bare W(110), surface W atom (bonded to H and 10 W; level with the adsorbate-free surface's top heavy atom; one of 2 alike) beside intact adsorbed Sn(NMe2)4, coverage 0.88 per nm² by PBEsol ΔSCF on r2SCAN+rVV10 geometries (remark: its lab check passed, but had no case like this; at best metastable, as a reacted form is lower) -> core-level W 4f7/2 binding energy (from the Fermi level, calibrated to one measured line) 31.18 eV, core-level W 4f7/2 binding-energy shift (relative to the substrate's own line) -0.21 eV